Simulation summary

PBEsol gives a neutral Rh vacancy in YRh3Sn2 (space group P6mm) (36-atom cell) a density of electronic states g(E) within roughly 0.4 eV on either side of the Fermi level of 0.360 states/eV per atom.
GFN1-xTB (tight binding) predicts that a Ni-for-In substitution in rhombohedral Ti3InS6 (space group No. 148) (1 in 4) has a density of electronic states g(E) within roughly 0.4 eV on either side of the Fermi level of 2.046 states/eV per atom.
r²SCAN-L predicts that a neutral Sn antisite on the Ag site in tetragonal Pd9Ag2Sn (space group No. 123) (24-atom cell) has a density of electronic states g(E) within roughly 0.4 eV on either side of the Fermi level of 0.785 states/eV per atom.
PBEsol gives a Ti-for-Mo substitution (8-fold site) in trigonal Ta4W2Mo3 (space group No. 164) (1 in 12) a density of electronic states g(E) within roughly 0.4 eV on either side of the Fermi level of 0.684 states/eV per atom.